Relaxed structures from a DFT study of the reaction O-InMe(dmp)* + O3 → O-In(dmp)(OOOMe)* (oxidant's insertion; following O-H* + InMe2(dmp) → O-InMe(dmp)* + CH4; the grafted In is bonded to one O of the surface; dmp = 3-dimethylaminopropyl) on α-cristobalite SiO2(101) with 4.9 single silanols per nm²

They can include metastable forms and reference structures, such as a clean host or a free molecule. Learned potentials proposed many of the starting structures, and made any amorphous part.

A slab (C6H30InNO67Si32), relaxed in r2SCAN+rVV10 with the first 40 atoms held:
137
Lattice="12.8567 0 0 -2.0524 12.6918 0 0 0 25" pbc="T T F"
H 7.08 2.814 6
H 3.353 5.987 6
H -0.375 9.16 6
H 8.755 12.333 6
H 1.73 0.184 6.474
H 10.859 3.357 6.474
H 7.132 6.53 6.474
H 3.405 9.703 6.474
O 5.86 1.102 7.332
O 2.133 4.275 7.332
O 11.262 7.448 7.332
O 7.535 10.621 7.332
Si 6.589 2.542 7.355
Si 2.862 5.715 7.355
Si -0.866 8.888 7.355
Si 8.264 12.061 7.355
Si 2.254 0.294 7.843
O 9.266 0.518 7.774
Si 11.383 3.467 7.843
O 5.539 3.691 7.774
Si 7.656 6.64 7.843
O 1.812 6.864 7.774
Si 3.929 9.813 7.843
O 10.942 10.037 7.774
O 0 2.816 7.898
O 9.129 5.989 7.898
O 5.402 9.162 7.898
O 1.675 12.335 7.898
Si 5.232 0.017 8.345
O 2.383 1.84 8.29
Si 1.505 3.19 8.345
O 11.512 5.013 8.29
Si 10.634 6.363 8.345
O 7.785 8.186 8.29
Si 6.907 9.536 8.345
O 4.058 11.358 8.29
O 7.806 2.577 8.414
O 4.078 5.75 8.414
O 0.351 8.923 8.414
O 9.48 12.096 8.414
Si 10.778 11.238 8.848
Si 9.106 1.72 8.855
O 10.407 2.677 8.863
Si 5.376 4.889 8.855
O 6.679 5.845 8.865
Si 1.65 8.068 8.857
O 2.957 9.016 8.863
O -0.777 12.193 8.864
O 5.296 0.669 9.812
O 1.521 3.828 9.827
O 10.66 6.999 9.827
O 6.907 10.163 9.835
O 5.173 4.296 10.346
O 10.553 10.66 10.338
O 8.934 1.156 10.361
O 1.449 7.533 10.37
O 1.754 11.667 11.136
Si 4.582 0.391 11.227
O 9.173 5.347 11.226
O 0.04 2.185 11.251
Si 0.854 3.587 11.27
Si 9.975 6.756 11.26
O 5.48 8.508 11.293
Si 6.258 9.929 11.292
O 3.552 1.604 11.513
O -0.136 4.816 11.615
O 8.966 7.969 11.596
O 5.252 11.14 11.65
Si 9.384 1.374 11.902
Si 5.627 4.492 11.889
Si 1.909 7.764 11.908
Si 11.062 10.87 11.859
O 7.113 3.913 12.137
O -0.322 10.261 12.061
O 10.85 0.767 12.19
O 3.369 7.126 12.157
O -1.686 12.438 12.238
O 9.499 2.944 12.277
O 5.717 6.057 12.26
O 2.024 9.318 12.324
O 5.718 0.419 12.382
Si 12.406 1.129 12.387
O 2.015 3.574 12.397
Si 8.652 4.313 12.368
O 11.122 6.761 12.403
Si 4.926 7.456 12.403
O 7.434 9.947 12.405
Si 1.209 10.73 12.363
Si 3.325 2.671 12.709
O 8.314 0.605 12.838
O 4.593 3.672 12.833
Si -0.388 5.937 12.755
Si 8.76 9.089 12.751
O 10.03 10.087 12.835
Si 4.999 12.288 12.768
O 0.848 6.974 12.854
O 1.388 11.554 13.714
O 8.866 5.027 13.824
O -0.168 1.786 13.856
O 5.121 8.07 13.89
H 3.183 0.882 14.009
H 0.766 1.784 14.116
O 2.98 1.835 14.067
H 9.767 4.984 14.171
O -0.701 5.216 14.185
H 8.674 7.413 14.228
H 6.013 8.235 14.216
O 8.478 8.356 14.18
O 4.675 11.628 14.226
H -0.355 4.325 14.311
H 2.848 8.818 14.64
H 5.344 11.048 14.641
H -0.879 11.296 14.703
H 0.023 9.185 14.825
O 7.885 11.297 15.228
In 2.386 11.249 15.538
C 2.689 9.072 15.686
H 5.358 1.074 15.827
O 6.245 9.996 15.831
C -0.936 11.332 15.787
H 1.334 7.409 15.884
C 0.152 9.171 15.912
O 7.429 10.466 16.062
H 10.956 10.921 16.113
H -0.874 12.374 16.106
H 3.598 8.836 16.236
C 1.438 8.432 16.267
H -0.726 8.665 16.34
N 0.184 10.579 16.359
C 4.769 0.45 16.497
H 3.816 0.943 16.691
H 5.309 0.321 17.434
H 1.523 8.337 17.353
C 0.165 10.69 17.818
H 0.189 11.744 18.096
H -0.743 10.235 18.238
H 1.036 10.2 18.252

A slab (C6H30InNO67Si32), relaxed in r2SCAN+rVV10 with the first 40 atoms held:
137
Lattice="12.8567 0 0 -2.0524 12.6918 0 0 0 25" pbc="T T F"
H 7.08 2.814 6
H 3.353 5.987 6
H -0.375 9.16 6
H 8.755 12.333 6
H 1.73 0.184 6.474
H 10.859 3.357 6.474
H 7.132 6.53 6.474
H 3.405 9.703 6.474
O 5.86 1.102 7.332
O 2.133 4.275 7.332
O 11.262 7.448 7.332
O 7.535 10.621 7.332
Si 6.589 2.542 7.355
Si 2.862 5.715 7.355
Si -0.866 8.888 7.355
Si 8.264 12.061 7.355
Si 2.254 0.294 7.843
O 9.266 0.518 7.774
Si 11.383 3.467 7.843
O 5.539 3.691 7.774
Si 7.656 6.64 7.843
O 1.812 6.864 7.774
Si 3.929 9.813 7.843
O 10.942 10.037 7.774
O 0 2.816 7.898
O 9.129 5.989 7.898
O 5.402 9.162 7.898
O 1.675 12.335 7.898
Si 5.232 0.017 8.345
O 2.383 1.84 8.29
Si 1.505 3.19 8.345
O 11.512 5.013 8.29
Si 10.634 6.363 8.345
O 7.785 8.186 8.29
Si 6.907 9.536 8.345
O 4.058 11.358 8.29
O 7.806 2.577 8.414
O 4.078 5.75 8.414
O 0.351 8.923 8.414
O 9.48 12.096 8.414
Si 9.108 1.719 8.856
O 10.407 2.678 8.865
Si 5.378 4.894 8.854
O 6.681 5.848 8.864
Si 1.65 8.065 8.852
O 2.954 9.018 8.863
Si 10.777 11.237 8.852
O -0.777 12.192 8.864
O 5.219 0.657 9.831
O 1.515 3.844 9.815
O 10.657 7.004 9.824
O 6.956 10.178 9.82
O 1.461 7.477 10.345
O 10.551 10.655 10.34
O 8.944 1.151 10.364
O 5.196 4.341 10.363
O 9.201 5.342 11.241
O 5.459 8.53 11.215
Si 6.265 9.934 11.247
Si 4.555 0.429 11.291
O 0.084 2.171 11.251
Si 0.849 3.601 11.257
Si 9.982 6.762 11.261
O 1.71 11.715 11.267
O -0.185 4.802 11.585
O 8.956 7.965 11.59
O 5.255 11.154 11.552
O 3.584 1.663 11.668
Si 9.409 1.359 11.904
Si 5.656 4.563 11.901
Si 1.924 7.717 11.879
Si 11.064 10.848 11.864
O 3.398 7.105 12.141
O -0.334 10.207 12.055
O 10.883 0.777 12.193
O 7.126 3.952 12.166
O 2.049 9.277 12.238
O -1.671 12.414 12.24
O 9.488 2.925 12.292
O 5.785 6.132 12.276
O 5.759 0.43 12.386
Si 12.448 1.119 12.392
O 2.012 3.66 12.37
Si 8.677 4.315 12.386
O 11.132 6.786 12.399
Si 4.939 7.503 12.362
O 7.405 9.946 12.396
Si 1.194 10.655 12.404
Si -0.395 5.925 12.735
Si 8.735 9.086 12.741
Si 5.024 12.262 12.705
O 8.351 0.555 12.837
Si 3.322 2.806 12.798
O 0.874 6.922 12.827
O 10.005 10.081 12.832
O 4.607 3.798 12.858
O 8.918 5.007 13.848
O 5.169 8.231 13.814
O 1.36 11.275 13.846
O -0.121 1.777 13.856
H 0.815 1.814 14.117
H 5.051 10.529 14.124
O 4.731 11.444 14.11
O 2.922 2.199 14.234
H 9.835 4.986 14.158
O -0.739 5.202 14.157
H 6.071 8.162 14.159
O 8.392 8.351 14.157
H -0.319 4.352 14.332
H 8.725 7.454 14.273
H 6.509 2.363 14.481
H 3.622 1.696 14.748
H 8.129 2.419 15.221
O 4.734 0.796 15.393
C 7.058 2.458 15.42
In 2.619 11.41 15.434
H -0.615 10.621 15.484
H -0.65 12.368 15.711
H 6.801 3.394 15.922
H 3.276 8.899 16.135
C -0.56 11.413 16.228
O 6.809 1.341 16.265
O 5.403 1.314 16.553
C 3.328 9.827 16.71
H 0.612 9.282 16.846
H -1.389 11.308 16.941
N 0.734 11.355 16.919
H 4.368 9.992 16.987
H 2.759 0.709 17.366
C 0.937 10.042 17.563
C 2.402 9.791 17.926
C 0.827 12.453 17.888
H 2.451 8.819 18.427
H 0.292 9.959 18.449
H 1.804 12.459 18.368
H 2.726 10.527 18.666
H 0.048 12.359 18.657

A slab (C6H30InNO67Si32), relaxed in r2SCAN+rVV10 with the first 40 atoms held:
137
Lattice="12.8567 0 0 -2.0524 12.6918 0 0 0 25" pbc="T T F"
H 7.08 2.814 6
H 3.353 5.987 6
H -0.375 9.16 6
H 8.755 12.333 6
H 1.73 0.184 6.474
H 10.859 3.357 6.474
H 7.132 6.53 6.474
H 3.405 9.703 6.474
O 5.86 1.102 7.332
O 2.133 4.275 7.332
O 11.262 7.448 7.332
O 7.535 10.621 7.332
Si 6.589 2.542 7.355
Si 2.862 5.715 7.355
Si -0.866 8.888 7.355
Si 8.264 12.061 7.355
Si 2.254 0.294 7.843
O 9.266 0.518 7.774
Si 11.383 3.467 7.843
O 5.539 3.691 7.774
Si 7.656 6.64 7.843
O 1.812 6.864 7.774
Si 3.929 9.813 7.843
O 10.942 10.037 7.774
O 0 2.816 7.898
O 9.129 5.989 7.898
O 5.402 9.162 7.898
O 1.675 12.335 7.898
Si 5.232 0.017 8.345
O 2.383 1.84 8.29
Si 1.505 3.19 8.345
O 11.512 5.013 8.29
Si 10.634 6.363 8.345
O 7.785 8.186 8.29
Si 6.907 9.536 8.345
O 4.058 11.358 8.29
O 7.806 2.577 8.414
O 4.078 5.75 8.414
O 0.351 8.923 8.414
O 9.48 12.096 8.414
Si 10.779 11.24 8.844
Si 9.106 1.719 8.852
O 10.407 2.676 8.863
Si 5.375 4.89 8.856
O 6.681 5.843 8.865
Si 1.65 8.067 8.851
O 2.956 9.017 8.865
O -0.775 12.194 8.865
O 5.298 0.664 9.815
O 1.543 3.831 9.825
O 10.642 6.985 9.838
O 6.91 10.163 9.835
O 8.935 1.132 10.348
O 5.162 4.312 10.35
O 10.567 10.658 10.334
O 1.436 7.512 10.353
Si 4.634 0.373 11.249
O 0.088 2.149 11.212
O 1.83 11.635 11.185
Si 0.885 3.558 11.264
O 9.21 5.335 11.295
Si 10.001 6.746 11.299
O 5.546 8.456 11.285
Si 6.296 9.89 11.303
O 3.581 1.561 11.561
O -0.129 4.759 11.628
O 9.009 7.963 11.669
O 5.261 11.07 11.697
Si -1.74 10.86 11.839
Si 9.417 1.34 11.881
Si 5.655 4.481 11.885
Si 1.952 7.704 11.875
O -0.27 10.232 12.012
O 10.893 0.73 12.131
O 7.128 3.852 12.07
O 3.413 7.054 12.056
O -1.618 12.427 12.228
Si 12.441 1.103 12.348
O 9.528 2.906 12.256
O 5.77 6.033 12.301
O 2.076 9.25 12.316
O 5.787 0.421 12.381
O 2.037 3.535 12.401
Si 8.655 4.261 12.383
O 11.183 6.743 12.408
Si 4.952 7.424 12.397
O 7.486 9.941 12.399
Si 1.263 10.656 12.361
Si 3.361 2.659 12.728
O 8.378 0.549 12.831
O 4.62 3.665 12.835
Si -0.345 5.895 12.757
O 0.909 6.912 12.838
Si 8.819 9.116 12.797
O 10.101 10.102 12.842
Si 5.045 12.254 12.783
O -0.168 1.776 13.82
O 1.411 11.419 13.755
O 8.751 4.881 13.879
O 5.185 8.061 13.859
H 3.263 0.909 14.066
H 0.762 1.808 14.089
O 3.035 1.851 14.114
H 9.623 5.129 14.203
O -0.606 5.2 14.21
H -0.423 4.256 14.275
O 8.689 8.505 14.293
O 4.726 11.648 14.262
H 4.435 8.463 14.365
H 7.873 8.033 14.487
H 5.1 10.793 14.498
H -0.584 9.434 14.587
H -0.854 11.792 14.58
H 1.403 7.868 15.047
O 3.343 9.314 15.262
In 2.095 10.995 15.642
C -0.805 9.429 15.659
C -0.91 11.823 15.664
H -0.932 7.325 15.779
H 10.961 9.512 15.755
H 1.607 0.055 16.016
H 10.896 11.814 15.974
C 1.102 7.764 16.091
N -0.193 10.663 16.232
C -0.359 8.113 16.276
H 1.322 6.751 16.434
O 3.256 8.595 16.497
H 5.772 0.107 16.771
H 4.104 0.691 16.933
O 1.867 8.695 16.883
C 2.701 12.512 17.022
H -0.629 8.059 17.334
C -0.335 10.707 17.697
H -1.382 10.56 17.987
H 2.668 12.132 18.042
H -0.008 11.685 18.05
H 0.282 9.944 18.164

A slab (C6H30InNO67Si32), relaxed in r2SCAN+rVV10 with the first 40 atoms held:
137
Lattice="12.8567 0 0 -2.0524 12.6918 0 0 0 25" pbc="T T F"
H 7.08 2.814 6
H 3.353 5.987 6
H -0.375 9.16 6
H 8.755 12.333 6
H 1.73 0.184 6.474
H 10.859 3.357 6.474
H 7.132 6.53 6.474
H 3.405 9.703 6.474
O 5.86 1.102 7.332
O 2.133 4.275 7.332
O 11.262 7.448 7.332
O 7.535 10.621 7.332
Si 6.589 2.542 7.355
Si 2.862 5.715 7.355
Si -0.866 8.888 7.355
Si 8.264 12.061 7.355
Si 2.254 0.294 7.843
O 9.266 0.518 7.774
Si 11.383 3.467 7.843
O 5.539 3.691 7.774
Si 7.656 6.64 7.843
O 1.812 6.864 7.774
Si 3.929 9.813 7.843
O 10.942 10.037 7.774
O 0 2.816 7.898
O 9.129 5.989 7.898
O 5.402 9.162 7.898
O 1.675 12.335 7.898
Si 5.232 0.017 8.345
O 2.383 1.84 8.29
Si 1.505 3.19 8.345
O 11.512 5.013 8.29
Si 10.634 6.363 8.345
O 7.785 8.186 8.29
Si 6.907 9.536 8.345
O 4.058 11.358 8.29
O 7.806 2.577 8.414
O 4.078 5.75 8.414
O 0.351 8.923 8.414
O 9.48 12.096 8.414
Si 1.647 8.066 8.85
Si 9.106 1.72 8.856
O 10.408 2.675 8.864
Si 5.375 4.89 8.855
O 6.679 5.845 8.865
O 2.956 9.014 8.865
Si 10.781 11.239 8.851
O -0.776 12.196 8.863
O 5.283 0.677 9.81
O 1.528 3.84 9.819
O 10.66 7.001 9.825
O 6.913 10.138 9.848
O 5.172 4.304 10.349
O 1.412 7.502 10.344
O 10.59 10.672 10.349
O 8.935 1.157 10.364
Si 4.595 0.397 11.236
O 0.066 2.182 11.234
O 9.184 5.356 11.239
O 1.788 11.662 11.17
Si 0.86 3.595 11.258
Si 9.985 6.766 11.266
Si 6.294 9.919 11.323
O 5.495 8.514 11.367
O 3.552 1.593 11.549
O -0.148 4.805 11.607
O 8.985 7.986 11.602
O 5.291 11.144 11.662
Si 9.403 1.379 11.901
Si 5.642 4.497 11.888
Si 1.921 7.708 11.865
Si -1.755 10.885 11.871
O 3.376 7.042 12.04
O 7.124 3.899 12.113
O -0.284 10.273 12.09
O 10.873 0.771 12.171
O -1.648 12.455 12.25
O 9.516 2.948 12.274
O 5.741 6.055 12.282
O 2.064 9.266 12.268
O 5.751 0.444 12.368
Si 12.427 1.137 12.377
O 2.025 3.6 12.381
Si 8.657 4.313 12.368
O 11.142 6.766 12.398
Si 4.899 7.429 12.419
O 7.466 9.935 12.44
Si 1.265 10.684 12.372
Si 3.327 2.698 12.711
O 4.609 3.675 12.833
Si -0.382 5.926 12.752
O 0.872 6.946 12.846
Si 8.811 9.091 12.782
O 10.059 10.119 12.84
Si 5.023 12.3 12.762
O 8.346 0.604 12.852
O -0.166 1.817 13.84
O 8.83 5.013 13.833
O 1.503 11.424 13.762
O 4.921 7.965 13.934
H 3.218 0.979 14.106
H 0.767 1.83 14.107
O 2.946 1.909 14.092
H 9.73 5.033 14.185
O -0.683 5.205 14.184
H 8.515 7.417 14.231
O 8.68 8.366 14.222
O 4.659 11.645 14.212
H -0.39 4.292 14.282
H 5.588 8.532 14.351
H 2.366 9.002 14.471
H 5.281 11.033 14.735
H -0.123 9.659 15.089
H -0.564 11.877 15.138
C 2.456 8.818 15.537
In 2.682 11.508 15.48
H 5.519 1.395 15.624
O 5.939 9.949 15.587
H 0.811 7.569 15.93
H 3.404 8.42 15.862
C 0.15 9.574 16.144
C -0.4 11.909 16.215
C 4.993 0.772 16.348
C 1.228 8.515 16.308
H 2 0.211 16.497
H 4.061 1.265 16.616
N 0.614 10.907 16.578
H -0.755 9.302 16.703
O 5.233 9.715 16.697
H -1.346 11.705 16.731
O 4.197 10.554 16.905
H 5.619 0.655 17.232
H 1.458 8.34 17.362
C 0.867 10.956 18.025
H 1.685 10.288 18.289
H 1.155 11.971 18.298
H -0.031 10.676 18.589

A slab (C6H30InNO67Si32), relaxed in r2SCAN+rVV10 with the first 40 atoms held:
137
Lattice="12.8567 0 0 -2.0524 12.6918 0 0 0 25" pbc="T T F"
H 7.08 2.814 6
H 3.353 5.987 6
H -0.375 9.16 6
H 8.755 12.333 6
H 1.73 0.184 6.474
H 10.859 3.357 6.474
H 7.132 6.53 6.474
H 3.405 9.703 6.474
O 5.86 1.102 7.332
O 2.133 4.275 7.332
O 11.262 7.448 7.332
O 7.535 10.621 7.332
Si 6.589 2.542 7.355
Si 2.862 5.715 7.355
Si -0.866 8.888 7.355
Si 8.264 12.061 7.355
Si 2.254 0.294 7.843
O 9.266 0.518 7.774
Si 11.383 3.467 7.843
O 5.539 3.691 7.774
Si 7.656 6.64 7.843
O 1.812 6.864 7.774
Si 3.929 9.813 7.843
O 10.942 10.037 7.774
O 0 2.816 7.898
O 9.129 5.989 7.898
O 5.402 9.162 7.898
O 1.675 12.335 7.898
Si 5.232 0.017 8.345
O 2.383 1.84 8.29
Si 1.505 3.19 8.345
O 11.512 5.013 8.29
Si 10.634 6.363 8.345
O 7.785 8.186 8.29
Si 6.907 9.536 8.345
O 4.058 11.358 8.29
O 7.806 2.577 8.414
O 4.078 5.75 8.414
O 0.351 8.923 8.414
O 9.48 12.096 8.414
Si 10.775 11.239 8.843
Si 9.108 1.722 8.85
O 10.408 2.679 8.862
Si 5.375 4.888 8.854
O 6.679 5.844 8.865
Si 1.651 8.069 8.861
O 2.957 9.016 8.863
O -0.776 12.189 8.867
O 5.297 0.635 9.83
O 1.538 3.832 9.823
O 10.675 7.003 9.824
O 6.896 10.152 9.842
O 5.167 4.287 10.341
O 10.515 10.658 10.326
O 8.946 1.162 10.354
O 1.454 7.546 10.381
O 0.078 2.155 11.224
O 9.159 5.355 11.192
Si 9.976 6.751 11.248
O 1.763 11.649 11.206
Si 4.616 0.363 11.264
Si 0.873 3.567 11.259
O 5.46 8.524 11.326
Si 6.255 9.936 11.31
O 3.584 1.584 11.539
O -0.143 4.776 11.598
O 8.974 7.966 11.583
O 5.274 11.16 11.678
Si 11.041 10.852 11.838
Si 9.396 1.402 11.891
Si 5.628 4.495 11.88
Si 1.903 7.755 11.928
O -0.35 10.22 11.998
O 7.115 3.909 12.117
O 10.862 0.785 12.178
O 5.717 6.061 12.237
O 3.362 7.122 12.18
O -1.69 12.415 12.236
O 9.53 2.975 12.25
Si 8.65 4.323 12.341
O 5.732 0.377 12.43
Si 12.42 1.119 12.367
O 2.026 3.558 12.392
O 11.118 6.728 12.398
Si 4.921 7.456 12.428
O 1.978 9.298 12.391
O 7.443 9.928 12.413
Si 1.157 10.703 12.388
Si 3.345 2.667 12.714
Si -0.394 5.895 12.735
O 8.321 0.672 12.828
O 4.601 3.681 12.837
O 0.838 6.933 12.849
Si 8.762 9.068 12.751
O 10.027 10.077 12.839
Si 5.055 12.292 12.833
O -0.144 1.788 13.833
O 8.854 5.053 13.793
O 1.189 11.531 13.756
O 5.13 8.014 13.929
H 3.163 0.885 13.993
H 0.795 1.814 14.075
O 2.996 1.841 14.082
H -0.411 4.24 14.244
H 9.748 4.993 14.154
O -0.697 5.158 14.164
H 8.619 7.352 14.171
H 6.014 8.262 14.218
O 8.536 8.315 14.179
O 5.011 11.704 14.321
H -0.527 9.156 14.545
H 4.461 10.942 14.606
H -1.208 11.466 14.559
H 1.766 8.104 15.006
O 3.223 9.928 15.202
C -0.753 9.077 15.613
C -1.38 11.404 15.629
H -0.383 7 15.718
H 11.022 8.903 15.695
In 1.663 11.222 15.743
H 10.434 11.124 15.814
C 1.492 7.893 16.042
H -1.188 12.382 16.073
C -0.011 7.896 16.222
N -0.462 10.408 16.22
H 1.934 6.943 16.349
O 3.404 9.194 16.409
H 4.822 0.779 16.706
O 2.043 8.94 16.869
C 3.974 0.196 17.061
H 3.088 0.828 17.06
H -0.266 7.769 17.277
C -0.66 10.391 17.68
H 11.192 10.027 17.925
H -0.55 11.406 18.061
H 2.124 12.535 18.071
H 0.084 9.758 18.157

A slab (C6H30InNO67Si32), relaxed in r2SCAN+rVV10 with the first 40 atoms held:
137
Lattice="12.8567 0 0 -2.0524 12.6918 0 0 0 25" pbc="T T F"
H 7.08 2.814 6
H 3.353 5.987 6
H -0.375 9.16 6
H 8.755 12.333 6
H 1.73 0.184 6.474
H 10.859 3.357 6.474
H 7.132 6.53 6.474
H 3.405 9.703 6.474
O 5.86 1.102 7.332
O 2.133 4.275 7.332
O 11.262 7.448 7.332
O 7.535 10.621 7.332
Si 6.589 2.542 7.355
Si 2.862 5.715 7.355
Si -0.866 8.888 7.355
Si 8.264 12.061 7.355
Si 2.254 0.294 7.843
O 9.266 0.518 7.774
Si 11.383 3.467 7.843
O 5.539 3.691 7.774
Si 7.656 6.64 7.843
O 1.812 6.864 7.774
Si 3.929 9.813 7.843
O 10.942 10.037 7.774
O 0 2.816 7.898
O 9.129 5.989 7.898
O 5.402 9.162 7.898
O 1.675 12.335 7.898
Si 5.232 0.017 8.345
O 2.383 1.84 8.29
Si 1.505 3.19 8.345
O 11.512 5.013 8.29
Si 10.634 6.363 8.345
O 7.785 8.186 8.29
Si 6.907 9.536 8.345
O 4.058 11.358 8.29
O 7.806 2.577 8.414
O 4.078 5.75 8.414
O 0.351 8.923 8.414
O 9.48 12.096 8.414
Si 10.778 11.239 8.848
Si 9.106 1.72 8.855
O 10.407 2.676 8.863
Si 5.376 4.889 8.855
O 6.679 5.845 8.865
Si 1.65 8.068 8.857
O 2.957 9.016 8.863
O -0.777 12.193 8.864
O 5.296 0.669 9.812
O 1.521 3.828 9.827
O 10.66 6.999 9.827
O 6.907 10.163 9.835
O 5.173 4.296 10.346
O 10.553 10.66 10.338
O 8.934 1.155 10.36
O 1.449 7.532 10.37
O 1.756 11.665 11.136
Si 4.583 0.39 11.227
O 9.174 5.346 11.226
O 0.042 2.184 11.25
Si 0.855 3.586 11.27
Si 9.975 6.755 11.261
O 5.482 8.507 11.294
Si 6.259 9.928 11.293
O 3.552 1.602 11.514
O -0.136 4.814 11.615
O 8.966 7.967 11.598
O 5.253 11.139 11.652
Si 9.384 1.374 11.902
Si 5.627 4.492 11.889
Si 1.91 7.763 11.908
Si 11.063 10.869 11.859
O 7.113 3.912 12.136
O -0.321 10.261 12.059
O 10.851 0.767 12.189
O 3.369 7.125 12.156
O -1.686 12.437 12.238
O 9.5 2.943 12.276
O 5.718 6.057 12.262
O 2.024 9.317 12.324
O 5.719 0.419 12.381
Si 12.406 1.128 12.386
O 2.015 3.573 12.397
Si 8.653 4.312 12.368
O 11.123 6.76 12.403
Si 4.926 7.456 12.404
O 7.436 9.946 12.406
Si 1.21 10.729 12.363
Si 3.326 2.67 12.709
O 8.315 0.604 12.838
O 4.594 3.671 12.832
Si -0.387 5.935 12.755
Si 8.761 9.088 12.752
O 10.031 10.086 12.835
Si 4.999 12.287 12.769
O 0.849 6.973 12.854
O 1.388 11.553 13.713
O 8.866 5.026 13.824
O -0.169 1.785 13.855
O 5.119 8.07 13.891
H 3.185 0.881 14.009
H 0.765 1.782 14.116
O 2.98 1.834 14.067
H 9.767 4.983 14.171
O -0.7 5.215 14.186
H 8.67 7.411 14.228
H 6.01 8.241 14.217
O 8.481 8.356 14.182
O 4.674 11.629 14.227
H -0.354 4.325 14.312
H 2.843 8.814 14.638
H 5.345 11.053 14.645
H -0.881 11.305 14.693
H 0.015 9.188 14.807
O 7.886 11.3 15.238
In 2.376 11.242 15.541
C 2.677 9.064 15.684
O 6.245 9.998 15.836
C -0.947 11.33 15.778
H 5.393 1.047 15.865
H 1.316 7.402 15.862
C 0.137 9.167 15.894
O 7.431 10.464 16.069
H 10.943 10.915 16.091
H -0.889 12.369 16.107
H 3.58 8.823 16.241
C 1.42 8.423 16.252
H -0.744 8.661 16.314
N 0.17 10.573 16.35
C 4.759 0.439 16.508
H 3.809 0.954 16.654
H 1.497 8.321 17.338
H 5.249 0.303 17.471
C 0.144 10.675 17.81
H 0.17 11.727 18.094
H -0.766 10.219 18.223
H 1.012 10.181 18.244
